Simulation summary

rev-vdW-DF2 gives the CH3C(C)C(CH2)CH2* + O* → CH3C(C)C(CH)CH2* + OH* step on the (10-15) surface of Ru (remark: this method missed its lab check; a much lower path may exist) an activation barrier from reactants adsorbed at infinite separation of 1.92 eV. optB88-vdW//rev-vdW-DF2 gives the reaction MoH2Cp2* + H* → MoH2(Cp)* + CpH* on Si-terminated Mo3Si(110) (remark: the same calculation in rev-vdW-DF2 missed its lab check; the saddle is only one stage's, and another may be higher; DFT didn't follow the whole path) an activation barrier from reactants adsorbed at infinite separation of 0.69 eV. optB88-vdW//rev-vdW-DF2 predicts that the CH2CHCHCHO* + O* → CH2CHCHCO* + OH* step on the (111) surface of Rh (remark: the same calculation in rev-vdW-DF2 missed its lab check) has an activation barrier from reactants adsorbed at infinite separation of 1.41 eV. RPBE//rev-vdW-DF2 predicts that the surface reaction C6H6(ads) + O(ads) → cyclo[CCHCHCHCHCH](ads) + OH(ads) on Mo(321) has an activation barrier from reactants adsorbed at infinite separation of 1.15 eV. RPBE//rev-vdW-DF2 predicts that the bimolecular surface reaction of WF5 and AlH3F adsorbates to WHF5 and AlH2F adsorbates on the (110) face of tungsten (remark: only an estimate, as no saddle converged; further bonds break past the saddle) has an activation barrier from reactants adsorbed at infinite separation of 1.12 eV. r2SCAN+rVV10//rev-vdW-DF2 gives the reaction Ta(CH3)3Cl2* + SiCl3* → Ta(CH3)3Cl* + SiCl4* on Si-terminated TaSi2(10-12) (remark: the same calculation in rev-vdW-DF2 missed its lab check) an activation barrier from reactants adsorbed at infinite separation of 1.69 eV. r2SCAN+rVV10//rev-vdW-DF2 predicts that the reaction NH3* + O* → NH2* + OH* on Si-terminated C54-TiSi2(111) (remark: the same calculation in rev-vdW-DF2 missed its lab check) has an activation barrier from reactants adsorbed at infinite separation of 0.68 eV. r2SCAN+rVV10//rev-vdW-DF2 predicts that adsorbed NH3 + adsorbed F → adsorbed NH2 + adsorbed HF on Al-terminated Al3Ta(110) (remark: the same calculation in rev-vdW-DF2 missed its lab check; a lower minimum lies just before the saddle) has an activation barrier from reactants adsorbed at infinite separation of 1.53 eV. optB88-vdW//rev-vdW-DF2 gives the elementary step Cp2ScCl_ads + AlH(CH3)2_ads → Cp2Sc_ads + AlH(CH3)2Cl_ads on the Al/Sc-terminated (111) facet of Al3Sc (remark: the same calculation in rev-vdW-DF2 missed its lab check; the path may rise further; only an estimate, as no saddle converged; further bonds break past the saddle) an activation barrier from reactants adsorbed at infinite separation of 0.68 eV. rev-vdW-DF2 gives the ε-TaN(10-11) surface reaction Ta(NH2)F(ad) + H(ad) → Ta(NH2)(ad) + HF(ad) (N termination) (remark: this method missed its lab check; freeing the products takes more than this barrier; a much lower path may exist; a reactant or product has no intact minimum) an activation barrier from reactants adsorbed at infinite separation of 3.37 eV. optB88-vdW//rev-vdW-DF2 gives the CH2CCH* + O* → CH2CC* + OH* step on the (211) surface of Ir (remark: the same calculation in rev-vdW-DF2 missed its lab check) an activation barrier from reactants adsorbed at infinite separation of 1.81 eV. optB88-vdW//rev-vdW-DF2 gives the reaction CuCl* + Si* → Cu* + SiCl* on Cu(111) (remark: the same calculation in rev-vdW-DF2 missed its lab check; the saddle is only one stage's, and another may be higher; a lower minimum lies just before the saddle; DFT didn't follow the whole path; the top lies below the separated reactants or products) an activation barrier from reactants adsorbed at infinite separation of -0.06 eV. RPBE//rev-vdW-DF2 predicts that HCl* + O* → OH* + Cl* on tetragonal MoSi2 (112), Si-terminated surface (remark: the surface itself rearranges) has an activation barrier from reactants adsorbed at infinite separation of 0.08 eV. r2SCAN+rVV10//rev-vdW-DF2 predicts that the reaction Ti(NH)I3* + H* → Ti(NH)I2* + HI* on N/Ti-terminated TiN(100) (remark: the same calculation in rev-vdW-DF2 missed its lab check; only an estimate, as no saddle converged; the top lies below the separated reactants or products) has an activation barrier from reactants adsorbed at infinite separation of 1.87 eV. optB88-vdW//rev-vdW-DF2 predicts that the surface reaction TiBr4* + AlI2* → AlBrI2* + TiBr3* on the Al-terminated γ-TiAl(110) surface (remark: the same calculation in rev-vdW-DF2 missed its lab check; further bonds break past the saddle) has an activation barrier from reactants adsorbed at infinite separation of 0.27 eV. r2SCAN+rVV10//rev-vdW-DF2 gives the reaction of adsorbed MoONCl with adsorbed H to produce adsorbed MoON and HCl on the Mo/N-terminated (001) surface of β-Mo2N (remark: the same calculation in rev-vdW-DF2 missed its lab check; only an estimate, as no saddle converged) an activation barrier from reactants adsorbed at infinite separation of 2.69 eV. RPBE//rev-vdW-DF2 gives the CH3CH* + O* → CH2CH* + OH* step on the (111) surface of Pt an activation barrier from reactants adsorbed at infinite separation of 1.16 eV. optB88-vdW//rev-vdW-DF2 predicts that the CoHCl* + H* → CoCl* + H2* step on the (0001) surface of Co (remark: the same calculation in rev-vdW-DF2 missed its lab check; only an estimate, as no saddle converged) has an activation barrier from reactants adsorbed at infinite separation of 0.96 eV.